DFT results

1. tetradymite-type Sb2SeTe2, Li atom occupying a Sb lattice site, substitution level 1/14: r2SCAN+SOC (remark: doubtful: it includes the strain energy of another functional's geometry) energy of substitution -0.95 eV
2. 3R-CuAlO2, Co atom occupying an Al lattice site, substitution level 1/16: N12 (remark: doubtful: it includes the strain energy of another functional's geometry) energy of substitution 4.67 eV
3. Cr3AgO8 (chromium silver oxide) [#2], vanadium atom occupying a Cr lattice site (6-fold site), substitution level 1/9: DFT-PBEsol (remark: doubtful: it relaxed to a cell whose proportions differ from the given one's by over 8%) energy of substitution -1.06 eV
4. InAl4BAs6 [P3m1], Sn substituting for As (site 4 of 6), 1 in 24: PET-OMat-S (machine-learned potential) energy of substitution 1.87 eV
5. In2Ga2AlSb5 (indium gallium aluminum antimonide) [#119], Si atom occupying a Ga lattice site, substitution level 1/6: r2SCAN+SOC (remark: doubtful: it includes the strain energy of another functional's geometry) energy of substitution 1.57 eV
6. Cs4Rb2SbBi [#187], Sr atom occupying a Cs lattice site (next to 1 Bi, 4 Cs, 3 Rb and 3 Sb), substitution level 1/16: hybrid DFT (HSE06) (remark: doubtful: it includes the strain energy of another functional's geometry) energy of substitution 0.22 eV
7. Zr3Ti2S10 [P-1], P substituting for S (site 3 of 5), 1 in 20: HSE06+D3(BJ) (remark: doubtful: it includes the strain energy of another functional's geometry) energy of substitution 3.09 eV
8. Hf3Ta2S3Se7 [#156], F atom occupying a S lattice site (site 2 of 3), substitution level 1/9: DFT (r2SCAN) (remark: doubtful: it includes the strain energy of another functional's geometry) energy of substitution -1.65 eV
9. La2Ir2Cu intermetallic [#12], Ba atom occupying a La lattice site, substitution level 1/12: PET-MAD-S 1.6 (machine-learned potential) energy of substitution 1.34 eV
10. Cd3Hg3Se2Te4 [#1], Bi atom occupying a Te lattice site (4-fold site), substitution level 1/8: BLYP (remark: doubtful: it includes the strain energy of another functional's geometry) energy of substitution 1.08 eV
11. Ag3SiTe4 [I-42m], As substituting for Si, 1 in 5: DFT (LDA) (remark: doubtful: it includes the strain energy of another functional's geometry) energy of substitution 0.63 eV
12. CrPd6Ga intermetallic [#123], Co atom occupying a Pd lattice site (next to 4 Cr and 8 Pd), substitution level 1/24: DFT (r2SCAN) (remark: doubtful) energy of substitution 0.37 eV
13. TaN (tantalum nitride) [#109], S atom occupying a N lattice site, substitution level 1/18: optPBE-vdW (remark: doubtful: it includes the strain energy of another functional's geometry) energy of substitution 2.93 eV
14. Sr2SnSe4 [Ama2], Cl substituting for Se (4-fold site), 1 in 16: DFT-PBEsol energy of substitution -0.59 eV
15. BaLa2ZnS5 (barium lanthanum zinc sulfide) [#140], Sr atom occupying a La lattice site, substitution level 1/8: hybrid DFT (HSE06) energy of substitution 2.71 eV
16. Pd12In3Sn intermetallic [#123], Hg atom occupying an In lattice site (site 1 of 2), substitution level 1/6: r2SCAN+SOC (remark: doubtful: it includes the strain energy of another functional's geometry) energy of substitution 1.24 eV
17. Ta2W3S5Se5 [#8], P atom occupying a Se lattice site (site 1 of 5), substitution level 1/15: TM (remark: doubtful: it includes the strain energy of another functional's geometry) energy of substitution 1.32 eV
18. Nb3In [P4/mmm], Ga substituting for In, 1 in 8: optB88-vdW (remark: doubtful: it includes the strain energy of another functional's geometry) energy of substitution -0.43 eV
19. MnNi3 [P63/mmc], Co substituting for Mn, 1 in 6: r2SCAN+rVV10 energy of substitution 0.57 eV
20. In4AlP3Sb2 [#119], Ga atom occupying an In lattice site (next to 4 P), substitution level 1/12: hybrid DFT (HSE06) energy of substitution -0.09 eV
21. Mg2MnO3 (magnesium manganese oxide) [#12], Ca atom occupying a Mg lattice site, substitution level 1/8: hybrid DFT (HSE06) energy of substitution 0.34 eV
22. Ba2Nb5O9 [P4/mmm], In substituting for Nb (5-fold site), 1 in 10: DFT (LDA) (remark: doubtful: it includes the strain energy of another functional's geometry) energy of substitution 2.86 eV
23. InSn [P-6m2], Ga substituting for In, 1 in 18: r2SCAN+SOC (remark: doubtful: it includes the strain energy of another functional's geometry) energy of substitution 0.26 eV
24. orpiment (As2S3) [#14], Br atom occupying a S lattice site (site 1 of 3), substitution level 1/24: r2SCAN+D3(BJ) energy of substitution 0.82 eV
25. Al4PAs3 [#156], Si atom occupying an As lattice site (site 2 of 3), substitution level 1/12: DFT-PBEsol energy of substitution 1.99 eV
26. Hf3Zr5N8 (hafnium zirconium nitride) [#166], F atom occupying a N lattice site (next to 3 Hf and 3 Zr), substitution level 1/16: r2SCAN+SOC (remark: doubtful: it includes the strain energy of another functional's geometry) energy of substitution 0.76 eV
27. paratellurite (TeO2), Au atom occupying a Te lattice site, substitution level 1/8: optB88-vdW (remark: doubtful: it includes the strain energy of another functional's geometry) energy of substitution 4.08 eV
28. TiNbMoAl intermetallic [#99], Si atom occupying an Al lattice site, substitution level 1/8: r2SCAN+SOC energy of substitution -0.31 eV
29. MgScGa intermetallic [#157], Sn atom occupying a Ga lattice site (next to 6 Mg and 3 Sc), substitution level 1/9: DFT (LDA) (remark: doubtful: it includes the strain energy of another functional's geometry) energy of substitution 0.27 eV
30. Mg2Ga intermetallic [#189], Li atom occupying a Mg lattice site (next to 6 Ga and 6 Mg), substitution level 1/24: DFT (r2SCAN) energy of substitution -0.45 eV
31. CaPd2GeSi [#107], Ga atom occupying a Si lattice site, substitution level 1/5: DFT-PBEsol energy of substitution 0.27 eV
32. TiSi2 (titanium silicide) [#153], As atom occupying a Ti lattice site, substitution level 1/9: PET-OMat-S (machine-learned potential) energy of substitution 3.86 eV